Simulation summary

formula & case & functional & remark & quadrupole coupling C_Q of ¹⁷O [MHz] & field-gradient asymmetry η \\
\hline
amorphous InGaZnO4 (a-InGaZnO4) & O atom (bonded to 1 In and 2 Ga; to 2 Ga and 1 Zn without the defect; 2.51 Å from the defect) at an O vacancy (charge 0; the missing O was bonded to 1 In, 1 Ga and 1 Zn; nearest metals Zn at 1.7 Å, Ga at 1.7 Å, In at 2.5 Å, Ga at 2.6 Å and In at 2.9 Å) & r2SCAN & such values missed their lab check; a learned potential made the glass; includes a lasting rearrangement of the glass & 4.79 & 0.45 \\